{"compound": "TiV2MoO6", "space_group": "R3", "method": "r2SCAN", "remark": "doubtful", "calculated E_gap [eV]": 0.00}
{"compound": "CoTiCl6", "space_group": "R-3", "system": "on the lattice of MnTiCl6", "method": "r2SCAN", "calculated E_gap [eV]": 1.27}